DFT results

[HSE06] Ga₃O₃N [Ima2, No. 46]: calculated direct gap Eg^dir = 2.56 eV, calculated band gap including spin-orbit coupling = 2.56 eV
[HSE06] RuAsTe [P21/c]: calculated direct gap Eg^dir = 1.86 eV